First-principles data

Crystal; Symmetry; Theory; High-frequency dielectric constant ε∞ (r2SCAN)
ZnGa4Se5; No. 164; r2SCAN; 7.00
IrSiSe; No. 14; r2SCAN; 14.62